DFT results

amorphous SiO2 with 4.1 OH per nm², reaction O-H* + MoO2Cl2 → O-MoO2Cl* + HCl at a full inhibitor layer of (3-aminopropyl)triethoxysilane (bound by APTES + H* → SiC7H18NO2* + C2H6O; 1.4 per nm²), 1.45 nm² cell
functional: optB88-vdW//r²SCAN+rVV10
remark: not checked against measurements; one patch of a glass that a learned potential made; the separated products may be too high; the slab has a lower form
reaction energy between isolated reactants and isolated products: -0.07 eV

decomposition of surface-bound Mo(CH2CHCHCH2)2 to surface-bound Mo(CH2CHCHCH2)(CH2CHCHCH) and hydrogen adatom on Mo(110)
functional: r²SCAN+rVV10//rev-vdW-DF2
remark: this method puts whole depositions too far uphill
ΔE_rxn (species adsorbed separately): -0.49 eV

bond scission in CHC* to give CH* and C* on the RhSi(011) slab terminated by Si atoms (structure type MnP, bulk cell with b < a < c)
functional: r²SCAN+rVV10//rev-vdW-DF2
remark: not checked against measurements
ΔE_rxn (species adsorbed separately): 1.59 eV

cyclo[C(CHCH3)CHCHCHCH]* → cyclo[C(CHCH2)CHCHCHCH]* + H* on Rh(111)
functional: rev-vdW-DF2
remark: not checked against measurements
ΔE_rxn (species adsorbed separately): -0.15 eV

reaction Ru(Me-amd)2(CO)* → Ru(Me-amd)2* + CO* on Ru(10-15), Me-amd: N,N'-dimethylacetamidinate
functional: RPBE//rev-vdW-DF2
remark: this method puts whole depositions too far uphill
ΔE_rxn (species adsorbed separately): -0.20 eV

Al(CH3CH(CH2)CH3)2* + IrCl(CO)3* → Al(CH3CH(CH2)CH3)2Cl* + Ir(CO)3* on the Al/Ir-terminated IrAl(110) surface
functional: RPBE//rev-vdW-DF2
remark: this method puts whole depositions too far uphill; an adsorbate has partly split
ΔE_rxn (species adsorbed separately): -0.80 eV

the reaction Ir(CH2CHCHCH2)* + O* → Ir(CH2CHCCH2)* + OH* on Ir(211)
functional: optB88-vdW//rev-vdW-DF2
remark: this method puts whole depositions too far uphill
ΔE_rxn (species adsorbed separately): 0.46 eV

clean W(110), reaction EtSH → C2H5S* + H* (by C-H scission; EtSH = ethanethiol), 1.13 nm² cell
functional: r²SCAN+rVV10
remark: not checked against measurements
ΔE, separated reactants → adsorbed products: -2.41 eV

otherwise Cl-covered Ge(001)-2×1, reaction Cl* + H* → HCl(g) (recombinative desorption) at the two atoms of one dimer (Ge-Cl and Ge-H), 2.56 nm² cell
functional: HSE06-D3(BJ)//r²SCAN+rVV10 with a ωB97M-V cluster correction
remark: not checked against measurements
overall reaction energy, products separated: 1.99 eV
reaction energy to the adsorbed products, before desorption: 1.45 eV
energy needed to release the adsorbed product into the gas phase: 0.53 eV

the reaction CH3N(C)CH2CH(CH3)O* + O* → CH3N(C)CH2CH(CH2)O* + OH* on Ni(111)
functional: RPBE//rev-vdW-DF2
remark: not checked against measurements
ΔE_rxn (species adsorbed separately): 1.00 eV

ring opening of adsorbed cyclo[CHCHCHCHCHCHCHCH] to adsorbed CHCHCHCHCHCHCHCH on Cu(111)
functional: rev-vdW-DF2
remark: not checked against measurements
ΔE_rxn (species adsorbed separately): 1.15 eV

NH3(a) + I(a) → NH2(a) + HI(a) reaction on the Si-terminated (10-11) slab of hexagonal MoSi2
functional: r²SCAN+rVV10//rev-vdW-DF2
remark: not checked against measurements; the surface itself rearranges
ΔE_rxn (species adsorbed separately): 1.09 eV

amorphous WO3 with 4.1 OH per nm² (a model of tungsten's native oxide), reaction hexyne → C6H9* + H* (by C-H scission; hexyne = 3-hexyne), 1.46 nm² cell
functional: optB88-vdW//r²SCAN+rVV10
remark: not checked against measurements; one patch of a glass that a learned potential made
ΔE, separated reactants → adsorbed products: 0.47 eV

clean (001) surface of C54-type TiSi2, reaction [C5H7O2]* + Ru(tmm)(CO)3 → [C5H7O2]Ru(tmm)(CO)2* + CO (Ru(tmm)(CO)3 = tricarbonyl(trimethylenemethane)ruthenium) at a full inhibitor layer of acetylacetone (enol) (bound by Hacac → C5H7O2* + H*; 2.6 per nm²), 1.57 nm² cell
functional: rev-vdW-DF2//r²SCAN+rVV10
remark: not checked against measurements; the slab has a lower form
reaction energy between isolated reactants and isolated products: 1.99 eV

amorphous phase of Al2SiO5, reaction Al-O + HF → Al-F + H-O of one molecule with one Al-O bond, at one 1.72 Å bond picked for a low transition state, with the attacked Al bonded to 4 O, and the leaving O to 1 Si and 1 Al at an angle of 121° to the bond
functional: rev-vdW-DF2 on r²SCAN+rVV10 geometries
remark: the same calculation in r2SCAN+rVV10 missed its lab check on reaction energies; a learned potential made the glass; other bonds change too; the search is unsure in glasses with a metal; the attacked bond doesn't fully break
reaction energy relative to the gas-phase molecule and the pristine glass (negative = exothermic): -1.42 eV

amorphous HfO2 with 6.7 OH per nm², reaction Hf(NMe2)4 → HfC8H24N4(H)* (in which the surface's O-H bond parts, with what it took from the surface in brackets; Hf(NMe2)4 = tetrakis(dimethylamido)hafnium) at a full inhibitor layer of methoxytrimethylsilane (bound by SiMe3(OMe) + H* → SiC3H9* + CH4O; 2.5 per nm²), less one molecule per cell,, 1.19 nm² cell
functional: HSE06-D3(BJ)//r²SCAN+rVV10
remark: not checked against measurements; one patch of a glass that a learned potential made
ΔE, separated reactants → adsorbed products: -1.50 eV

amorphous Al2O3 surface with an OH density of 7.2 nm⁻², reaction MoCl5 → MoCl4* + Cl* at a full inhibitor layer of hexanethiol (bound by HexSH + OH* → C6H13S* + H2O; 4.5 per nm²), less one molecule per cell,, 1.11 nm² cell
functional: optB88-vdW//r²SCAN+rVV10
remark: not checked against measurements; in the adsorbed product the ligand only bridges to the surface; one patch of a glass that a learned potential made; the slab has a lower form
ΔE, separated reactants → adsorbed products: -0.56 eV

dissociation of adsorbed CH2CH into adsorbed C2H2 and H on Mo/N-terminated β-Mo2N(001)
functional: r²SCAN+rVV10//rev-vdW-DF2
remark: not checked against measurements
ΔE_rxn (species adsorbed separately): 0.01 eV

reaction Ta((CH3)3CN)(NH2)* → Ta((CH3)3CNH)(NH)* on N-terminated ε-TaN(10-11)
functional: optB88-vdW//rev-vdW-DF2
remark: this method puts whole depositions too far uphill
ΔE_rxn (species adsorbed separately): 0.17 eV

surface reaction CHNH_ads → HCN_ads + H_ads on CoSi2(110), Co/Si termination
functional: optB88-vdW//rev-vdW-DF2
remark: not checked against measurements
ΔE_rxn (species adsorbed separately): 0.67 eV

pristine TiN(100), reaction [C6H13S]* + MoCl5 → Cl* + [C6H13S]MoCl4 at a full inhibitor layer of hexanethiol (bound by HexSH → C6H13S* + ½ H2; 5.6 per nm²), less one molecule per cell,, 1.78 nm² cell
functional: optB88-vdW//r²SCAN+rVV10
remark: not checked against measurements
reaction energy between isolated reactants and isolated products: 0.00 eV

a-Si:H with C_H = 10 at.% (simulation cell: H12Si108), reaction Si-H + H2O → Si-OH + H2 of one molecule with one Si-H bond, at one 1.5 Å bond picked for a low transition state, with the attacked Si bonded to H at 1.50, Si at 2.30, Si at 2.32 and Si at 2.32 Å, and the leaving H to 1 Si
functional: r²SCAN+rVV10
remark: this method missed its lab check on reaction energies; a learned potential made the glass; some cells of the glass have a lower form
energy of reaction (referenced to the free gas and pristine glass, with the byproduct desorbed to the gas phase, negative when favorable): -0.78 eV

the reaction SiCH3* → CH3* + Si* on Si-terminated ZrSi2(021) (axes c < a < b)
functional: rev-vdW-DF2
remark: not checked against measurements
ΔE_rxn (species adsorbed separately): -0.20 eV

(001)-(2×1) surface of Si, clean away from the reaction site, reaction Si2H5* → SiH2* + SiH3* (decomposition of an adsorbed fragment; the group's SiH3 moves to a surface Si atom that is three or more bonds from its site, and its Si atom bonds to a surface Si atom that is bonded to its site) at neighbouring atoms of two dimers in one row (Si-Si2H5 and Si-H), 2.36 nm² cell
functional: r²SCAN+rVV10
remark: not checked against measurements; a bare dimer is flat rather than buckled in some state; its electronic state is in doubt
ΔE to the best-site product found: -1.08 eV

phosphosilicate glass with one P to eight Si (modelled as Si32P4O74), reaction P=O + HF → P(F)-OH of one molecule with one P=O bond, at one 1.45 Å bond picked as typical, with the attacked P bonded to O at 1.45, O at 1.57, O at 1.57 and O at 1.58 Å, and the double bond's O to 1 P
functional: r²SCAN+rVV10
remark: this method missed its lab check on reaction energies; the glass is a bond-switching model
reaction energy relative to the gas-phase molecule and the pristine glass (negative = exothermic): 0.00 eV

amorphous InGaZnO4 surface with an OH density of 6.9 nm⁻², reaction O-[C3H9Si]* + MoO2Cl2 → O-MoO2Cl* + [C3H9Si]Cl at a full inhibitor layer of (dimethylamino)trimethylsilane (bound by SiMe3(NMe2) + H* → SiC3H9* + C2H7N; 3.4 per nm²), less one molecule per cell,, 1.16 nm² cell
functional: ωB97M-V//r²SCAN+rVV10
remark: not checked against measurements; one patch of a glass that a learned potential made; other bonds change too; the slab has a lower form
ΔE, separated reactants → adsorbed products: -0.82 eV
reaction energy between isolated reactants and isolated products: -0.33 eV